We ran GGA-PBEsol on rhombohedral In₅N₂PAs₂ [R3m, no. 160] and found that its near-Fermi-level density of states (DOS, window half-width ≈ 0.2 eV) is 0.087 states/eV per atom, its shear modulus (VRH average) is 27.95 GPa, its aggregate Young's modulus Y (VRH) is 74.42 GPa, its single-crystal elastic constant C11 is 109.7 GPa, its single-crystal elastic constant C12 is 51.47 GPa and its single-crystal elastic constant C13 is 49.15 GPa. When tetragonal AuIn [I4₁/amd, no. 141] is calculated with r²SCAN (remark: doubtful), the Fermi-surface average of vF is 10.66 10⁵ m/s.